DFT results

## wurtzite AlN (P63mc), Mg on Al's site next to Zn on Al's site, charge -1, spin 1/2, about Cs symmetry, nucleus: N with 2 Al at 1.86 Å, 1 Mg at 2.05 Å and 1 Zn at 2.11 Å, with the most spin
hybrid DFT (HSE06) results
isotropic ¹⁴N hfcc: 15.8 MHz
¹⁴N anisotropic hyperfine constant b (A∥ = a + 2b): 30.5 MHz
¹⁴N NQCC: 5.79 MHz
asymmetry of the EFG tensor: 0.13
atomic spin population (Voronoi partitioning): 0.645 electrons
PAW-sphere s spin population of the atom: 0.014 electrons